Calculated properties

## Ti$_3$VN (space group P2/m)
r²SCAN results
cell volume per atom: 13.8 A^3/atom

## Ga$_2$AlN$_3$ (space group Imm2)
r²SCAN results
bulk modulus: 201 GPa

## 1T-germanium ditelluride (space group P$\bar{3}$m1), elements: metals
r2SCAN+rVV10 results
E$_{form}$ of the lowest-energy stoichiometric antisite pair: 0.08 eV

## IrB$_{26}$N$_{27}$ (space group Cm)
HSE06 results
calculated band gap E$_g$: 3.34 eV